crystal	symmetry	case	theory	ground-state Bader charge of Ge [e]	defect-induced change in the Bader charge on germanium [e]
diamond-cubic Ge	Fd-3m	P–Sn complex (P(Ge)–Sn(Ge)), at the measured lattice, charge +1, atom: Ge with 1 P at 2.41 Å and 3 Ge at 2.45 to 2.47 Å, 2.4 Å from the defect	DFT-r2SCAN	0.16	0.16